Calculated properties

Crystal, Symmetry, Case, Theory, Result
Sc₅HfZn₆, -, "(010) surface slab, about 14 Å thick ({110} on the underlying cubic axes), with Y for the outermost Sc", DFT-HSE06, density of electronic states g(E) within roughly 0.2 eV on either side of the Fermi level 0.712 states/eV per atom
ZrPd2Cu, I4/mmm, -, DFT (LDA), density of electronic states g(E) within roughly 0.2 eV on either side of the Fermi level 0.395 states/eV per atom; average band velocity magnitude at EF 5.137 10⁵ m/s
Au7Zn2Ga2, Imm2, "(010) surface, 6.2 Å film", DFT-PBEsol, density of electronic states g(E) within roughly 0.2 eV on either side of the Fermi level 0.298 states/eV per atom
FeCo₂ (001), C2/m, 15.8 Å film, DFT-r2SCAN, density of electronic states g(E) within roughly 0.2 eV on either side of the Fermi level 0.686 states/eV per atom; electron spin polarization in an energy window around EF -63.77 %; max. atomic spin moment ms 2.882 Bohr magnetons